Simulation summary

Compound  Space group  System  Method  Remark  Result
α-cristobalite SiO₂ (101) with silanol number α_OH = 4.9 nm⁻² (single silanols)  -  Cl atom (bonded to Ga; accepting 2 H bonds from O) of intact adsorbed GaMe2Cl, adsorbed at an areal density of 0.61/nm²  r2SCAN ΔSCF on r2SCAN+rVV10 geometries  not checked against measurements  core-level Cl 2p3/2 binding-energy shift (relative to Cl bonded to Ga in gaseous GaMe2Cl) -0.55 eV; initial-state part of the Cl 2p3/2 shift (relative to Cl bonded to Ga in gaseous GaMe2Cl) 0.22 eV; final-state (screening) part of the Cl 2p3/2 shift (relative to Cl bonded to Ga in gaseous GaMe2Cl) -0.77 eV
Mg on Se's site in free-standing monolayer 2H-WSe2  -  -  DFT-HSE06  a lower bound, as the guest's own compounds aren't counted; not checked against measurements  neutral defect formation energy under W-rich conditions, with μ_Mg referenced to hcp Mg 2.23 eV; neutral defect formation energy under Se-rich conditions, with μ_Mg referenced to hcp Mg 3.20 eV
vapor-phase conversion of MoH₃Cl₂ and BH₃ into MoH₄Cl and BH₂Cl by exchange of ligands  -  -  ωB97X-D3(BJ)  -  molar reaction entropy Δ_rS at T = 298 K and p = 1 bar 14.4 J/(mol K); ΔZPE_rxn 0.0 kJ/mol
amorphous In-Ga-Zn oxide (In:Ga:Zn = 1:1:4)  -  Zn atom (bonded to 4 O; 3.64 Å from the defect) at an O vacancy with one H 3.0 Å away (charge -1; as H on metal; the missing O was bonded to 1 In and 2 Zn; the metals nearest to the vacant site are In at 1.5 Å, Zn at 1.7 Å, Zn at 2.6 Å, Ga at 3.1 Å and Zn at 3.1 Å)  DFT-r2SCAN  not checked against measurements; a learned potential made the glass; metals trap two of the electrons, and in HSE06 such forms are almost never as stable as charge +1; without the cell's charged background, about 0.2 eV higher per unit of positive charge; with the core hole its sign may differ  Zn 1s BE shift (initial state only) vs. mean Zn BE of the defect-free film 0.14 eV; initial-state Zn 1s core-level binding energy shift relative to the same atom in the defect-free structure -0.05 eV
held-flat layered hexagonal AlN with 6.25% O substituting on the anion sublattice and 2.08% charge-compensating vacancies on the cation sublattice  -  clamped to the wurtzite phase's (0001) plane at -1% biaxial strain, Al47N45O3 cell  DFT (LDA)  not checked against measurements  energy difference from the wurtzite film, E − E_film(wurtzite) 452.1 meV per formula unit
near-interface Si dangling bond backed by three O, SiO₂ on Si₀.₅Ge₀.₅(001) strained to Si  -  3.6 Å into the amorphous SiO2 from interface 2, total charge 0, reaction: Si-H + HCl → Si-Cl + H2  HISS + transition-state theory with a kT/h prefactor  one path at one site in one model; not checked against measurements  log10(k_f/s⁻¹) with zero-point energy correction at 125 °C -9.5; log10(k_f/s⁻¹) with zero-point energy correction at 400 °C -0.1
non-crystalline Al₂O₃ carrying 7.2 OH per nm² of surface  -  N atom (in C10H31N5Ta; bonded to H, 2 C and Ta; donating an H bond to O) of reacted Ta(NMe2)5 (turned into C10H31N5Ta (with H from the slab, on O)), adsorbed at an areal density of 0.45/nm²  PBEsol ΔSCF on r2SCAN+rVV10 geometries  not checked against measurements; one small patch, and a learned potential made the glass; the surface is metastable, as it has a lower form; other products may be lower  core-level N 1s binding-energy shift relative to N bonded to 2 C and Ta in gaseous Ta(NMe2)5, a mean over 5 such atoms 1.49 eV
4H-SiC  -  C_Si-Fᵢ, at a hexagonal (h) Si lattice site, total spin moment 1 μB in the 0 charge state and 0 μB in the -1 charge state, a metastable rather than ground state in the -1 charge state  DD-r2SCAN  one charge is never the lowest (negative U); the pair isn't bound at some charges; such values missed their lab check  energy released on relaxing charge state 0 from the equilibrium geometry of charge state -1 to its own 1.09 eV; S_HR in charge state 0, from the geometry of charge state -1 27; effective vibrational energy ħΩ of the charge 0 state along the 0/-1 configuration coordinate 38 meV; energy released on relaxing charge state -1 from the equilibrium geometry of charge state 0 to its own 0.55 eV; S_HR in charge state -1, from the geometry of charge state 0 15; effective vibrational energy ħΩ of the charge -1 state along the 0/-1 configuration coordinate 33 meV
HfN  Fm-3m, no. 225  phosphorus trapped by the hafnium vacancy, P at a site neighboring 1 N  DFT-r2SCAN  rough, from a coarse k-mesh  defect relaxation volume 7.5 Å3
bare β-Si₃N₄ (10-10) surface  -  surface Si atom (bonded to 3 N and H; 0.3 Å above the adsorbate-free surface's top heavy atom) beside intact adsorbed ZnEt2, adsorbed at an areal density of 0.76/nm²  HSE06 ΔSCF on r2SCAN+rVV10 geometries  its lab check passed, but had no case like this; at best metastable, as a reacted form is lower  Si 2p3/2 BE (vs. E_vac of the adsorbate-free surface, one-point calibration to experiment) 107.53 eV; Si 2p3/2 core-level shift with respect to the substrate line 0.09 eV
amorphous Ga-Zn oxide (Ga:Zn = 5:1)  -  Ga atom (neighbours O at 1.85, 1.86 and 1.88 Å; H at 1.55 Å; nearest metal Ga at 2.75 Å; 1.55 Å from the defect) at interstitial H (charge -1; as H on metal; nearest metals Ga at 1.5 Å, Ga at 2.5 Å, Ga at 2.8 Å, Ga at 2.9 Å and Ga at 2.9 Å)  DFT-r2SCAN  such values missed their lab check; a learned potential made the glass; usually not the lowest form at this charge; includes a lasting rearrangement of the glass  NQCC C_Q for Ga-71 21.3 MHz; EFG tensor asymmetry 0.88
OsSi  Pm-3m, no. 221  freestanding 0.73 nm thick membrane with (100) surface orientation, made, 5-atomic-layer slab, Si termination on both surfaces, 300 K, current ∥ [010]  PBEsol on rescaled r2SCAN geometries  not checked against measurements; a lower magnetic state may have been missed; functionals differ widely on its moments  ballistic Landauer conductance per unit width at μ − E_F = -0.2 eV 10.1 G₀/nm; ballistic Landauer conductance per unit width at μ − E_F = -0.1 eV 10.2 G₀/nm; ballistic Landauer conductance per unit width at μ − E_F = +0.1 eV 7.72 G₀/nm; ballistic Landauer conductance per unit width at μ − E_F = +0.2 eV 8.10 G₀/nm
Si(110), with one F on each top Si atom  -  etch step (*Si)(*SiF)2SiF + F2(g) → (*Si)(*SiF)SiF2 + *SiF2 (F2 breaking the Si-Si chain bond), 1.25 nm² cell  r2SCAN+rVV10  this method missed its lab check on barriers; a lower path may exist; for an etchant aimed at that atom, though a free one may go elsewhere; the molecule's second half may instead land elsewhere or escape  backward barrier 7.05 eV
gaseous AlH2(iPr)  -  name: dihydrido(isopropyl)aluminium  binary-encounter-Bethe (BEB) theory on G0W0 levels//ωB97X-D3(BJ)  not checked against measurements  electron-impact total ionization cross section (TICS) at 70 eV 13.2 Å²; electron-impact total ionization cross section (TICS) at 100 eV 12.5 Å²; electron-impact total ionization cross section (TICS) at 200 eV 9.54 Å²; electron-impact total ionization cross section (TICS) at 500 eV 5.42 Å²; electron-impact total ionization cross section (TICS) at 1000 eV 3.24 Å²
Al8SbAs7  F-43m  Mn on Al's site, an ordered alloy, on the 16e site with 3 As + 1 Sb neighbours at a mean 2.49 Å  DFT-r2SCAN  -  Mn–As nearest-neighbour bond length for charge 0 2.46 angstrom; displacement of Mn from the lattice site in charge state 0 0.16 angstrom; Mn–As nearest-neighbour bond length for charge -1 2.49 angstrom; displacement of Mn from the lattice site in charge state -1 0.16 angstrom
amorphous In-Ga-Zn oxide (In:Ga:Zn = 3:1:1)  -  O atom (bonded to 2 In and 1 Ga; 3.43 Å from the defect) at interstitial H (charge -1; as H on metal; nearest metals In at 1.8 Å, In at 2.0 Å, Ga at 3.2 Å, Zn at 3.3 Å and Ga at 3.5 Å)  DFT-r2SCAN  such values missed their lab check; a learned potential made the glass; usually not the lowest form at this charge  ¹⁷O QCC (C_Q) 3.74 MHz; EFG tensor asymmetry 0.56